Simulation summary

According to r2SCAN meta-GGA, ScSbTe3 (space group #62) has an a-axis length of 10.61 Å, a lattice constant b of 4.225 Å, a c-axis lattice parameter of 15.04 Å, a mass density of 5.417 g/cm3, a mean NN distance of 2.865 Å and a shortest interatomic contact of 2.856 Å.